MACE-MPA-0 (machine-learned potential) gives orthorhombic LiAgMn2Zr2S8 (Imm2, No. 44) (remark: not the ground state) a formation enthalpy of -1.01 eV atom⁻¹.

r2SCAN+rVV10 predicts that trigonal ZrTiWTe6 (P312, No. 149) has a formation enthalpy of -0.55 eV atom⁻¹.

PET-OMat-S (machine-learned potential) predicts that tetragonal TiNb2Cu12 (I4/m, No. 87) has a formation enthalpy of 0.06 eV atom⁻¹.

r²SCAN gives hexagonal ZrTaW4 (P6_3mc, No. 186) a formation enthalpy of -0.02 eV atom⁻¹.

PBEsol predicts that Cu2ZnCdGa2S6 (P1) has a formation enthalpy of -0.63 eV atom⁻¹.

r2SCAN+SOC gives Sc6In2N (Fm-3m) (remark: doubtful: it includes the strain energy of another functional's geometry) a formation enthalpy of -0.86 eV atom⁻¹.

PET-OMat-S (machine-learned potential) gives trigonal IrRh6Co7 (P3m1, No. 156) a formation enthalpy of 0.05 eV atom⁻¹.

TM predicts that orthorhombic HfCoGe (Pnma, No. 62) (remark: doubtful: it includes the strain energy of another functional's geometry) has a formation enthalpy of -0.77 eV atom⁻¹.